Computed values

Crystal	Symmetry	Method	Remark	Mean altermagnetic spin-splitting energy calculated with the HSE06 hybrid functional [eV]
KV2I6	C2/m	a test of r2SCAN+U+rVV10's magnetic order (no splitting calculated)	not an altermagnet	0.000
monoclinic nickel(II) pyrovanadate (Ni₂V₂O₇)	P2₁/c, No. 14	a test of r2SCAN+U's magnetic order (no splitting calculated)	-	0.000
monoclinic CrVO(PO₄)	C2/c, No. 15	DFT-HSE06	-	0.071
triclinic Zr₁₁VO₂₄	P1, No. 1	a test of r2SCAN+U's magnetic order (no splitting calculated)	not an altermagnet	0.000